crystal, symmetry, case, functional, remark, result
Cu10SnGe, C2/m, P = 3 GPa, r2SCAN, -, N(E) within ~0.4 eV of E_F 0.272 states/eV per atom
Mg2CdSe2Te, Cmc21, -, r2SCAN, -, electron band mass 0.19 m₀
Sn2GeSe3, P3m1, (11-20) plane strained biaxially by +0.8%, r2SCAN, -, mean atomic volume 27 A^3/atom
Ba3NP, P63/mmc, -, PET-OMAD-S+D3(BJ) (machine-learned potential), doubtful: the cell is unstable against strain in DFT, elastic constant C11 86.84 GPa; elastic constant C12 21.94 GPa; elastic constant C13 14.80 GPa; elastic constant C33 96.19 GPa; elastic constant C44 -29.08 GPa
MnGa4, Im-3m, (111) plane strained biaxially by -1%, HSE06, -, mean atomic volume 18 A^3/atom
AgInSn2, P4/mmm, -, r2SCAN+SOC, -, N(E) within ~0.2 eV of E_F 0.396 states/eV per atom; mean Fermi velocity ⟨v_F⟩ 9.562 10⁵ m/s
LiPdGa2, Fm-3m, -, SG4, -, formation energy per atom -0.6 eV per atom
TiVGaAl, Pmmm, -, TPSS, -, N(E) within ~0.2 eV of E_F 0.658 states/eV per atom; mean Fermi velocity ⟨v_F⟩ 4.003 10⁵ m/s